First-principles data

| Compound | Case | Method | Remark | Substrate work function before coating [eV] |
|---|---|---|---|---|
| bare Pt(111) substrate | ordered monolayer of the amine C12H27N (R-NH2 → RNH2*, R = dodecyl), areal density 4.28 nm⁻², 2-molecule supercell | optB88-vdW on rev-vdW-DF2 geometries | not checked against measurements; noisy by about 0.05 eV | 6.00 |
| bare Ta(110) substrate | ordered monolayer of the sulfonic acid C10H5F17O3S (R-SO3H → RSO3* + ½ H2, R = 1H,1H,2H,2H-perfluorodecyl), areal density 2.61 nm⁻², 1-molecule supercell | optB88-vdW on rev-vdW-DF2 geometries | not checked against measurements; noisy by about 0.05 eV | 4.99 |
| bare Cu(100) substrate | ordered monolayer of the phosphonic acid C12H24F3O3P (R-PO(OH)2 → RPO3H* + ½ H2, R = 12,12,12-trifluorododecyl), areal density 3.94 nm⁻², 1-molecule supercell | optB88-vdW on rev-vdW-DF2 geometries | not checked against measurements; noisy by about 0.05 eV | 4.84 |
| bare Al(111) substrate | ordered monolayer of the thiol C6H5F9S (R-SH → RS* + ½ H2, R = 1H,1H,2H,2H-perfluorohexyl), areal density 3.63 nm⁻², 1-molecule supercell | optB88-vdW on rev-vdW-DF2 geometries | not checked against measurements; noisy by about 0.05 eV | 4.22 |
| bare Nb(110) substrate | ordered monolayer of the carboxylic acid C7H6O2 (R-COOH → RCOO* + ½ H2, R = phenyl), areal density 4.34 nm⁻², 2-molecule supercell | optB88-vdW on rev-vdW-DF2 geometries | not checked against measurements; noisy by about 0.05 eV | 4.70 |
| bare Rh(111) substrate | ordered monolayer of the sulfonic acid C18H38O3S (R-SO3H → RSO3* + ½ H2, R = octadecyl), areal density 4.02 nm⁻², 1-molecule supercell | optB88-vdW on rev-vdW-DF2 geometries | not checked against measurements; noisy by about 0.05 eV | 5.45 |
| bare Ir(111) substrate | ordered monolayer of the phosphonic acid C11H26NO3P (R-PO(OH)2 → RPO3H* + ½ H2, R = 11-aminoundecyl), areal density 3.93 nm⁻², 1-molecule supercell | optB88-vdW on rev-vdW-DF2 geometries | not checked against measurements; noisy by about 0.05 eV | 5.77 |
| bare NiAl(110) surface | ordered monolayer of the amine C18H39N (R-NH2 → RNH2*, R = octadecyl), areal density 3.46 nm⁻², 2-molecule supercell | optB88-vdW on rev-vdW-DF2 geometries | not checked against measurements; noisy by about 0.05 eV | 4.90 |
| theta-TaN(0001) terminated by Ta | ordered monolayer of the thiol C4H10S (R-SH → RS* + ½ H2, R = butyl), areal density 3.84 nm⁻², 2-molecule supercell | rev-vdW-DF2 | not checked against measurements | 5.26 |
| bare Co(0001) substrate | ordered monolayer of the alkyne C12H5F17 (R-C≡CH → RCC* + ½ H2, R = 1H,1H,2H,2H-perfluorodecyl), areal density 2.72 nm⁻², 1-molecule supercell | optB88-vdW on rev-vdW-DF2 geometries | not checked against measurements; noisy by about 0.05 eV | 5.23 |
| bare RuAl(110) surface | ordered monolayer of the phosphonic acid C11H26NO3P (R-PO(OH)2 → RPO3H* + ½ H2, R = 11-aminoundecyl), areal density 3.19 nm⁻², 2-molecule supercell | optB88-vdW on rev-vdW-DF2 geometries | not checked against measurements; r2SCAN+rVV10's magnetism here may be an artefact; noisy by about 0.05 eV | 4.92 |